Computed values

Compound  Functional  Remark  Nearest-neighbor Pt distance at the lowest-energy site [Å]  h_ad at the global-minimum site (zero at the clean surface's outermost atom) [Å]  Bader charge at the most stable site [e]  Magnitude of the adatom's Hirshfeld magnetic moment (spin only) at the lowest-energy site [Bohr magnetons]
isolated Nb adatom on Pt(100)  r2SCAN+rVV10  the adatom is metastable, as it's lower once it enters or rearranges the surface  2.45  1.51  1.48  0.00